Simulation summary

## amorphous InGaZnO4, O atom (neighbours Ga at 2.00 Å (which has 4 O), Zn at 2.08 Å (4 O), In at 2.09 Å (4 O), Zn at 2.14 Å (4 O); 3.72 Å from the defect) at interstitial H (charge -1; as H on metal; nearest metals Zn at 1.6 Å, Ga at 1.9 Å, Zn at 2.7 Å, Zn at 3.0 Å and Zn at 3.6 Å)
r²SCAN results
remark: not checked against measurements; a learned potential made the glass; usually not the lowest form at this charge; without the cell's charged background, about 0.2 eV higher per unit of positive charge; with the core hole its sign may differ
initial-state O 1s core-level binding energy shift relative to the O average in the defect-free film: 0.54 eV
defect-induced initial-state shift in the O 1s binding energy of the same atom: -0.59 eV